Simulation summary

| crystal | space group | system | method | remark | result |
|---|---|---|---|---|---|
| hexagonal Rb3Sb | - | V_Rb defect, 4f site at (1/3, 2/3, 0.58), at the chemical potential limit minimizing the defect formation energy | r2SCAN+rVV10 with HSE06 band edges | further charges may be stable | charge-state 0 formation energy (E_F at the VB maximum) 0.65 eV; charge-state -1 formation energy (E_F at the VB maximum) 1.08 eV |
| Si3 V5 | P63/mcm, No. 193 | dilute-limit As incorporation | r2SCAN | it replaces Si | enthalpy of dissolution per solute atom at saturation 0.22 eV; solute-induced volume change 2.0 Å³ per solute atom |
| Cd1 In1 P1 S1 | R3m, No. 160 | Sn_In defect, in the growth environment that most promotes this defect | r2SCAN+rVV10 with HSE06 band edges | - | charge-state +1 formation energy (E_F at the VB maximum) -0.93 eV; charge-state 0 formation energy (E_F at the VB maximum) 0.64 eV |
| monoclinic HfO2 | - | Zr_Hf–Ca_Hf complex | r2SCAN | the host may rearrange around Ca_Hf–Zr_Hf(0) | transition level ε(0/2-) measured from the VBM 0.39 eV |